First-principles data

r2SCAN+SOC gives Mo2ZnC (space group R-3m) a volume of 13 Å³/atom.

TM predicts that Au3SiTe4 (space group I-42m) has a calculated band gap of 0.0 eV.